Computed values

compound & space group & system & theory & remark & result \\
\hline
BiSbSeTe2 & C2/m & sheet, 3 layers & PBE+D3 & - & electron affinity χ 4.5 eV \\
Al4As3Bi & P3m1 & neutral Al vacancy (site 3 of 4), 32-atom cell & HSE06 & doubtful: the step to a band edge, which was taken from another method's bands, may not hold here & calculated energy gap between occupied and unoccupied states 0.000 eV \\